| formula | system | functional | remark | result |
|---|---|---|---|---|
| cyclo[C(C(C)(CH$_3$))CHCHC(CO)CHCH]_ad + O_ad → cyclo[C(C(C)(CH$_2$))CHCHC(CO)CHCH]_ad + OH_ad on the (10$\bar{1}$1) surface of Ru | - | harmonic transition-state theory on rev-vdW-DF2 | this method missed its lab check on barriers | lg(k$_f$/s⁻¹) at 200 °C, site-normalised, unit coverages 1.1; lg(k$_f$/s⁻¹) at 300 °C, site-normalised, unit coverages 3.2; lg(k$_f$/s⁻¹) at 400 °C, site-normalised, unit coverages 4.6; log10(k$_{rev}$/s⁻¹) at 300 °C, per site at unit coverages 5.4 |
| amorphous oxide with a metal composition of In:Ga:Zn = 2:1:1 | O atom (of a hydroxyl; neighbours Zn at 1.97 Å (which has 4 O), Zn at 2.02 Å (4 O), In at 2.24 Å (6 O); H at 1.006 Å; 1.01 Å from the defect) at interstitial H (charge +1; as a hydroxyl; nearest metals Zn at 2.2 Å, Ga at 2.4 Å, Zn at 2.4 Å, In at 2.6 Å and In at 2.8 Å) | r2SCAN with a full core hole | such values missed their lab check; a learned potential made the glass | O K-edge XAS onset shift vs. the same atom in the defect-free structure 2.13 eV; change in oxygen K-edge X-ray absorption centroid energy from that of the same atom without the defect 1.09 eV |
| amorphous InGaZnO4 of low density (4.75 g/cm³) | Zn atom (bonded to 4 O; 3.38 Å from the defect) at an O vacancy holding one H (charge -1; as H on metal; the missing O was bonded to 1 In, 2 Ga and 1 Zn; nearest metals Ga at 1.9 Å, Ga at 2.2 Å, In at 2.3 Å, Ga at 2.9 Å and Zn at 3.0 Å) | r²SCAN | such values missed their lab check; a learned potential made the glass; metals trap two of the electrons, and in HSE06 such forms are almost never as stable as charge +1 | ⁶⁷Zn quadrupole coupling C_Q (eQV_zz/h) 18.3 MHz; η (EFG) 0.81 |
| aqueous Ge(SiH$_3$)$_2$F-SiH$_3$ + HF$_2$⁻ reaction (Ge–Si cleavage, SiGe cluster model) | 3 extra explicit H2O, [etchant] = 1 M, direct route, no adduct | LC-ωPBE-D3(BJ)/SMD//B3LYP-D4 | this method missed its lab check; the change with temperature is unreliable; ωB97M-V's barriers for Ge and SiGe are far above those from measured etch rates | log10 of the Eyring rate constant per bond (s⁻¹) at 80 °C and 1 M etchant -12.2 |
| wurtzite AlN with 33.3% In on the cation sublattice | σ = 0, single SQS configuration, Al$_{32}$In$_{16}$N$_{48}$ | r²SCAN | - | ε$_⊥$^S (static, E ⊥ c) 9.13; κ$_{33}$ (static, fixed strain) 10.49 |
| amorphous HfO$_2$ with 6.7 OH groups/nm² | surface Hf atom (bonded to 6 O, and to Cl of the adsorbate; 3.2 Å below the adsorbate-free surface's top heavy atom) beside reacted SiCl4 (split into Cl3Si (on O) and Cl (on Hf)), surface coverage 0.84 nm⁻² | PBEsol ΔSCF on r2SCAN+rVV10 geometries | its lab check passed, but had no case like this; one small patch, and a learned potential made the glass; other products may be lower; less sure for a transition metal in a compound | XPS chemical shift of Hf 4f7/2 from the substrate component 0.30 eV |
| amorphous SiOCN with 11 at.% H (Si$_{40}$O$_{40}$N$_{18}$C$_{10}$H$_{14}$ model) | one H2O molecule, guest stationary in the most stable position of one cell, its centre 2.18 Å from the nearest atom of the empty glass, nearest guest–host pair O–H at 2.04 Å | r2SCAN+rVV10 | the glass is a bond-switching model; for the intact gas, which may also react with the glass | rigid-host harmonic ω$_{max}$ of the guest 3760 cm-1; ω$_{harm}$ of the guest (2nd highest mode, fixed host) 3670 cm-1; 3rd highest harmonic eigenfrequency of the guest with the glass immobilised 1620 cm-1; guest harm. vib. freq. (4th highest, glass fixed) 470 cm-1; guest harm. vib. freq. (5th highest, glass fixed) 450 cm-1; guest harm. vib. freq. (6th highest, glass fixed) 390 cm-1 |
| diffusion of the Al interstitial or interstitialcy along the Σ19 (331)[1-10] symmetric tilt grain boundary in diamond-cubic Si | charge +1 | r²SCAN | not checked against measurements; no finite-size charge correction; not relaxed in its magnetic state | lowest-direction migration energy relative to bulk -0.59 eV |
| wurtzite AlN | sulfur atom occupying a nitrogen lattice site, [defect] = 1×10²⁰ cm⁻³, q = +1, ignoring scattering from mobile carriers | HSE06 (partly with r2SCAN force constants) + T-matrix and Boltzmann transport | the same calculation in r2SCAN missed its lab check on dopants that give free carriers; the defect's scattering is probably a little low | mean phonon scattering rate at 2 THz due solely to defect-induced IFC changes 0.13 ns⁻¹; mean phonon scattering rate at 3 THz due solely to defect-induced IFC changes 0.84 ns⁻¹; mean phonon scattering rate at 4 THz due solely to defect-induced IFC changes 3.7 ns⁻¹; mean phonon scattering rate at 6 THz due solely to defect-induced IFC changes 94 ns⁻¹; mean phonon scattering rate at 8 THz due solely to defect-induced IFC changes 91 ns⁻¹; mean phonon scattering rate at 12 THz due solely to defect-induced IFC changes 61 ns⁻¹ |
| amorphous oxide with a metal composition of In:Ga:Zn = 5:1:3 | O atom (bonded to 2 In and 1 Ga; 3.92 Å from the defect) at interstitial H (charge +1; as a hydroxyl; nearest metals Zn at 2.2 Å, Ga at 2.4 Å, In at 2.5 Å, In at 2.8 Å and In at 2.9 Å) | r²SCAN | not checked against measurements; a learned potential made the glass; without the cell's charged background, about 0.2 eV higher per unit of positive charge; with the core hole its sign may differ | initial-state O 1s core-level shift (CLS) from the mean O binding energy in the defect-free film -0.22 eV; O 1s binding energy shift without final-state effects, relative to the same atom in the absence of the defect 0.02 eV |
| surface reaction cyclo[C(CC)CHCHCHCH](a) → CHCHCHCHCCC(a) on the Mo(110) facet | - | harmonic transition-state theory on r2SCAN+rVV10//rev-vdW-DF2 | the same calculation in rev-vdW-DF2 missed its lab check on barriers | log10(k$_f$/s⁻¹) at 200 °C 3.9; log10(k$_f$/s⁻¹) at 300 °C 5.6; log10(k$_f$/s⁻¹) at 400 °C 6.7; common logarithm of the rate constant of the back reaction in s⁻¹ at 300 °C 3.0 |
| the reactant complex of the gas-phase protolysis TiBr4 + HN(CH3)2 → Ti(N(CH3)2)Br3 + HBr | singlet | ωB97X-D3(BJ) | - | Ti–Br distance (bond broken in the reaction) 2.35 Å; Mayer bond index of the Ti-Br bond that the reaction cleaves 1.13; H–N distance (bond broken in the reaction) 1.02 Å; Mayer bond index of the H-N bond that the reaction cleaves 0.94; Ti–N distance (bond formed in the reaction) 2.31 Å; Mayer bond order of the Ti–N bond formed in the reaction 0.42 |